LiH2N, neutral vacant hydrogen site in a sheet, 48-atom supercell by LAK -> ionization energy 4.71 eV
YRuIrSi2 in I-4m2, palladium atom occupying a ruthenium lattice site, dopant: Pd, 11.1% by DFT-HSE06 -> DOS within ~0.4 eV of E_F 0.271 states/eV per atom
TiAl3 in I4/mmm, niobium atom occupying a titanium lattice site (site 2 of 2), dopant: Nb, 25% by DFT-HSE06 -> DOS within ~0.4 eV of E_F 0.228 states/eV per atom
Mg2Cd3Se2Te3 in I-4m2, (100) surface, 4.5 Å film by WC -> CBM depth below vacuum 3.65 eV
MgCd2S2Te in P3m1, neutral vacant cadmium site (next to 4 S), 24-atom supercell by DFT-r2SCAN -> computed largest eigenvalue gap in the neighborhood of the Fermi level 1.648 eV, computed E_LUMO − E_HOMO 0.000 eV
In10Sn4Bi in I4/m, Si substituting for In (8-fold site), 1 in 20 by DFT-HSE06 (remark: doubtful) -> substitutional energy 1.14 eV
SrPd2Si2, (100) slab, thickness ≈ 8 Å, Pt substituted for the outermost Pd by DFT (LDA) -> DOS within ~0.2 eV of E_F 0.437 states/eV per atom
LaFI2, 2D sheet by DFT-r2SCAN -> cell length a 4.308 Å, out-of-plane distance between the outermost atoms 4.455 Å
AgCrO3F in C2/m by DFT (LDA) -> directional harmonic mean hole mass ⟨1/m_h*⟩⁻¹ 3.684 m_e
Sc4Pd2AuIn(11-20) slab in R-3m, 7.1 Å thick film by DFT-HSE06 -> work function φ 3.69 eV
FePt2Ni9 in P4/mmm, Ga substituting for Pt, 1 in 8 by DFT-r2SCAN -> cell length a 3.588 Å, lattice constant c 10.71 Å, average distance from the impurity site to the 12 nearest atoms 2.534 Å, per-atom volume change ΔV/V_0 -0.491 %
In4GaAs2Sb3 in I-4m2, neutral In-on-Sb antisite (site 1 of 2), 30-atom cell, from the pure elements by DFT-HSE06 (remark: doubtful: it includes the strain energy of another functional's geometry) -> formation enthalpy 1.77 eV